When Ca2Ir3As4 (space group Fmmm) is calculated with r2SCAN, the unscreened free-carrier plasma energy ħω_p is 2.56 eV, the minimum principal-axis bare plasma energy ħω_p,min is 2.14 eV, the lowest plasmon excitation energy is 18.57 eV, the solar absorptance at zero transmittance is 55 %, the daylight transmittance of a 10 nm film is 24 % and the spectral extent of optical hyperbolicity is 0.00 eV.
We ran r2SCAN+rVV10 on monoclinic CrPS3Se (space group C2/m, #12) and found that its bulk modulus K is 31 GPa.
We ran r2SCAN+U on Cu2(AsO4)Cl (space group P21/m) and found that its EFG Vzz (As) is -5.34 ×10²¹ V/m², its η of the EFG at As is 0.03, its unsigned quadrupole coupling constant (QCC) of As is 40.2 MHz, its As NQR frequency ν_NQR (highest line) is 20.1 MHz, its EFG Vzz (Cl) is -7.14 ×10²¹ V/m² and its η of the EFG at Cl is 0.63.
When monoclinic Ge4Ta3Zr2 (space group P2_1/c, #14) is calculated with r2SCAN, the Ge 4p electron count per atom (filled states) is 2.9 and the barycentre of the filled part of the Ge 4p band referenced to the Fermi energy is -4.13 eV.
When monoclinic S2Se3Sn4 (space group C2/m, #12) is calculated with r2SCAN+rVV10, the Sn 5s electron count per atom (filled states) is 1.7, the barycentre of the filled part of the Sn 5s band referenced to the Fermi energy is -6.20 eV, the Sn 5p electron count per atom (filled states) is 1.8, the Se 4p electron count per atom (filled states) is 4.5, the barycentre of the filled part of the Se 4p band referenced to the Fermi energy is -3.27 eV and the S 3p electron count per atom (filled states) is 4.6.
We ran r2SCAN+U+rVV10 on rhombohedral Br6Li2NaV (space group R3, #146) and found that its in-plane (ab) hole effective mass is 3.3 m_0 and its hole eff. mass (c direction) is 7.8 m_0.
When Ba2SrTeO6 (space group C2/m) is calculated with r2SCAN, the bandgap pressure coefficient αP is 80.4 meV/GPa, the theoretical derivative of the band gap with respect to ln V is -8.78 eV, the theoretical direct-gap volume deformation potential aV is -8.91 eV and the bulk modulus B is 109 GPa.
We ran r2SCAN on rhombohedral Al7Cu2Y3 (space group R-3m, #166) and found that its N_4d(EF) of Y in states/(eV·Y atom) is 0.85, its N_3d(EF) of Cu in states/(eV·Cu atom) is 0.067 and its N_3p(EF) of Al in states/(eV·Al atom) is 0.23.
We ran r2SCAN on orthorhombic CuNbPtRu (space group Pmmm, #47) and found that its plasma energy is 3.73 eV, its rms electron group velocity at EF is 5.99 ×10⁵ m/s, its ρ0λ product is 22.9 ×10⁻¹⁶ Ω m², its min. plasma freq. is 3.44 eV, its largest intraband plasma frequency is 4.13 eV and its ρ0λ along the best axis is 20.0 ×10⁻¹⁶ Ω m².
We ran r2SCAN on tetragonal SiVZr (space group I4/mmm, #139) and found that its abs. cross section per particle volume (small sphere in water, 400–700 nm) is 15 μm²/μm³ and its abs. cross section per particle volume (small sphere in water, 700–1350 nm) is 4.4 μm²/μm³.
We ran r2SCAN+rVV10 on monoclinic C14H18MgO (space group C2/c, #15) and found that its ΔE(VB1–VB2) is 0.00 eV.
When tetragonal AlBa2Sn4Zn3 (space group P-4m2, #115) is calculated with r2SCAN, the average Bader charge of Ba is 1.26 e, the average Bader charge of Zn is -0.10 e, the average Bader charge of Al is 0.83 e and the average Bader charge of Sn is -0.76 e.